Compound  Symmetry  System  Method  Remark  Result  measured
orthorhombic Ca<sub>3</sub>SiS  Imma  -  mBJ  -  hole conductivity effective mass (directional harmonic mean) 1.097 mₑ  -
trigonal Au<sub>2</sub>AgInSb  P3m1  (11-20) facet, 6.4 Å thin film  MS-PBEl  doubtful: it includes the strain energy of another functional's geometry  surface formation energy 0.56 J/m2  -
rhombohedral Ta<sub>2</sub>V<sub>3</sub>Ni  R-3m  neutral vacant Ni site, 24-atom simulation cell  DFT-PBEsol  -  DOS near E<sub>F</sub> (about ±0.4 eV) 1.181 states/eV per atom  -
orthorhombic SrAg<sub>3</sub>Al<sub>2</sub>  Cmcm  neutral vacant Ag site (8-fold site), 24-atom simulation cell  DFT (r2SCAN)  -  mean radial displacement of the defect's first coordination shell (positive outward) -0.030 Å; maximum host-atom displacement 0.194 Å  -
rhombohedral Cs<sub>4</sub>MgAsP  R3m  -  WC  -  mean atomic volume 43.9 Å³ per atom  -
tetragonal Sr<sub>2</sub>RhCoSi<sub>2</sub>  P-4m2  neutral vacant Sr site, 24-atom supercell, referenced to the pure elements  DFT-PBEsol  -  E<sub>form</sub> 2.55 eV  -
boron monoselenide  -  neutral antisite B on the Se sublattice in a sheet, 36-atom simulation cell  DFT (r2SCAN)  doubtful  electron work function 5.78 eV  -
orthorhombic CoGa<sub>2</sub>  Fddd  (010) facet, 4.3 Å thin film  AM05  -  DOS near E<sub>F</sub> (about ±0.2 eV) 0.736 states/eV per atom  -
Sc3IrGa5  P-62m  (10-10) surface, 5.7 Å film  PET-MAD-S 1.6 (machine-learned potential)  -  surface formation energy 1.62 J/m2  -
CoNi2B  Cmcm  -  hybrid DFT (HSE06)  -  DOS near E<sub>F</sub> (about ±0.2 eV) 0.257 states/eV per atom; degree of spin polarisation around E<sub>F</sub> -13.59 %; largest on-site spin moment 2.048 μ_B  -
orthorhombic molybdenum disilicide  Pnma  (001) facet, 4.2 Å thin film  TASK  doubtful  electron work function 3.36 eV  MoSi2 (I4/mmm): work function = 4.73 eV
cubic Ti<sub>3</sub>Bi  Pm-3n  -  DFT (LDA)  -  DOS near E<sub>F</sub> (about ±0.4 eV) 1.545 states/eV per atom  -